DFT results

formula, space group, system, method, remark, result
tetragonal Ba2ZrNbO6, P4/mmm, periodic 1/1 multilayer, r2SCAN, -, density 6.430 g/cm³; mean distance to the nearest neighbour 2.227 Å; lattice constant a 5.872 Å; lattice constant c 4.155 Å; mean distance from Zr to its 6 nearest neighbours 2.105 Å; mean distance from Nb to its 6 nearest neighbours 2.048 Å
Cs2CAs2, C2/m, -, HSE06, -, density 3.433 g/cm³; mean distance to the nearest neighbour 2.399 Å; lattice constant a 7.704 Å; lattice constant b 7.604 Å; lattice constant c 7.378 Å; β of the conventional cell 106.8 °
Ag4Si2TeSSe4, Cm, 1 + 1 superlattice, HSE06, -, density 5.271 g/cm³; mean distance to the nearest neighbour 2.388 Å; lattice constant a 7.345 Å; lattice constant b 12.33 Å; lattice constant c 6.711 Å; β of the conventional cell 93.14 °
hexagonal ScInTe2, P-6m2, periodic 4/4 multilayer, r2SCAN, -, density 5.745 g/cm³; mean distance to the nearest neighbour 3.007 Å; lattice constant a 4.237 Å; lattice constant c 30.85 Å; mean distance from Sc to its 6 nearest neighbours 2.968 Å; mean distance from In to its 6 nearest neighbours 3.290 Å
tetragonal Zr2Nb2AlGa, P4/nmm, periodic 2/2 multilayer, r2SCAN, -, density 6.716 g/cm³; mean distance to the nearest neighbour 2.792 Å; lattice constant a 3.874 Å; lattice constant c 15.32 Å; mean distance from Ga to its 9 nearest neighbours 2.819 Å; mean distance from Al to its 9 nearest neighbours 2.833 Å
Fe2RbSe2, I4/mmm, -, PBEsol, -, density 5.675 g/cm³; mean distance to the nearest neighbour 2.638 Å; lattice constant a 3.710 Å; lattice constant c 15.10 Å; mean distance from Rb to its 20 nearest neighbours 3.790 Å
monoclinic Mo2NiPt, P2/m, periodic 4/4 multilayer, r2SCAN, -, density 13.12 g/cm³; mean distance to the nearest neighbour 2.625 Å; lattice constant a 4.837 Å; lattice constant b 2.686 Å; lattice constant c 17.36 Å; β of the conventional cell 90.26 °
tetragonal Sr6SnSiO2, P4/mmm, periodic 2/2 multilayer, r2SCAN, -, density 4.430 g/cm³; mean distance to the nearest neighbour 2.747 Å; lattice constant a 5.091 Å; lattice constant c 20.38 Å; mean distance from Sn to its 12 nearest neighbours 3.624 Å; mean distance from Si to its 12 nearest neighbours 3.578 Å
monoclinic HfZrTi2Se2Te6, Pm, periodic 1/1 multilayer, r²SCAN+D3(BJ), -, density 6.433 g/cm³; mean distance to the nearest neighbour 2.695 Å; lattice constant a 6.612 Å; lattice constant b 3.817 Å; lattice constant c 13.18 Å; β of the conventional cell 90.05 °
tetragonal CoNi, P4/mmm, periodic 3/3 multilayer, PBEsol, -, density 9.432 g/cm³; mean distance to the nearest neighbour 2.442 Å; lattice constant a 2.443 Å; lattice constant c 10.41 Å; mean distance from Ni to its 12 nearest neighbours 2.450 Å; mean distance from Co to its 12 nearest neighbours 2.443 Å
orthorhombic CaMnO2, Pmmn, periodic 4/4 multilayer, r2SCAN, not the ground state, density 4.258 g/cm³; mean distance to the nearest neighbour 2.263 Å; lattice constant a 3.254 Å; lattice constant b 4.691 Å; lattice constant c 12.98 Å; mean distance from Ca to its 6 nearest neighbours 2.361 Å
orthorhombic Ba2CaMgPb2, Pmc21, periodic 1/1 multilayer, r2SCAN, -, density 5.756 g/cm³; mean distance to the nearest neighbour 3.316 Å; lattice constant a 5.200 Å; lattice constant b 9.533 Å; lattice constant c 8.770 Å; mean distance from Ca to its 4 nearest neighbours 3.252 Å
trigonal ordered In0.5Ga0.5P, P3m1, periodic 1/1 multilayer, r2SCAN, -, density 4.460 g/cm³; mean distance to the nearest neighbour 2.413 Å; lattice constant a 4.000 Å; lattice constant c 6.621 Å; mean distance from In to its 4 nearest neighbours 2.515 Å; mean distance from Ga to its 4 nearest neighbours 2.410 Å
tetragonal Mo2Ag2CuAl3, P4mm, -, r2SCAN, -, density 7.563 g/cm³; mean distance to the nearest neighbour 2.688 Å; lattice constant a 3.812 Å; lattice constant c 8.344 Å; mean distance from Mo to its 12 nearest neighbours 2.783 Å
monoclinic LaFeC2, Cc, -, PBEsol, -, density 6.856 g/cm³; mean distance to the nearest neighbour 1.860 Å; lattice constant a 5.428 Å; lattice constant b 5.420 Å; lattice constant c 7.368 Å; β of the conventional cell 102.1 °
orthorhombic TaTiSi2, Pmc21, periodic 2/2 multilayer, r2SCAN, -, density 7.930 g/cm³; mean distance to the nearest neighbour 2.481 Å; lattice constant a 3.701 Å; lattice constant b 4.990 Å; lattice constant c 6.462 Å; mean distance from Ti to its 7 nearest neighbours 2.623 Å
tetragonal HfTiFe8Zn2, P-4m2, periodic 2/2 multilayer, PBEsol, doubtful, density 9.103 g/cm³; mean distance to the nearest neighbour 2.455 Å; lattice constant a 4.698 Å; lattice constant c 13.29 Å; mean distance from Ti to its 16 nearest neighbours 2.771 Å; mean distance from Hf to its 16 nearest neighbours 2.802 Å
orthorhombic TaCoMo, Imma, periodic 1/1 multilayer, PBEsol, -, density 12.91 g/cm³; mean distance to the nearest neighbour 2.616 Å; lattice constant a 4.933 Å; lattice constant b 4.979 Å; lattice constant c 7.037 Å; mean distance from Mo to its 6 nearest neighbours 2.478 Å
monoclinic ScGaInAlN4, Pm, periodic 1/1 multilayer, r2SCAN, -, density 5.046 g/cm³; mean distance to the nearest neighbour 1.964 Å; lattice constant a 5.315 Å; lattice constant b 3.322 Å; lattice constant c 5.824 Å; β of the conventional cell 90.14 °
orthorhombic HgAsP, Pmma, periodic 1/1 multilayer, PBEsol, -, density 7.672 g/cm³; mean distance to the nearest neighbour 2.616 Å; lattice constant a 12.95 Å; lattice constant b 3.449 Å; lattice constant c 5.941 Å; mean distance from P to its 3 nearest neighbours 2.333 Å
trigonal Ca2Ni3CuSiGe, P3m1, periodic 1/1 multilayer, r2SCAN, -, density 5.034 g/cm³; mean distance to the nearest neighbour 2.474 Å; lattice constant a 4.029 Å; lattice constant c 9.865 Å; mean distance from Si to its 6 nearest neighbours 2.364 Å; mean distance from Ge to its 6 nearest neighbours 2.358 Å
monoclinic ordered Si0.5Ge0.5, P21, periodic 2/2 multilayer, HSE06, -, density 4.335 g/cm³; mean distance to the nearest neighbour 2.401 Å; lattice constant a 5.782 Å; lattice constant b 5.781 Å; lattice constant c 6.926 Å; β of the conventional cell 90.48 °
orthorhombic La2CuAuIn2Ga4, Pmm2, periodic 2/2 multilayer, r2SCAN, -, density 8.119 g/cm³; mean distance to the nearest neighbour 2.673 Å; lattice constant a 4.356 Å; lattice constant b 4.435 Å; lattice constant c 22.17 Å; mean distance from Cu to its 5 nearest neighbours 2.517 Å
orthorhombic Mo2B3, Cmcm, -, r2SCAN, -, density 7.968 g/cm³; mean distance to the nearest neighbour 2.006 Å; lattice constant a 3.196 Å; lattice constant b 19.09 Å; lattice constant c 3.066 Å; mean distance from Mo to its 7 nearest neighbours 2.348 Å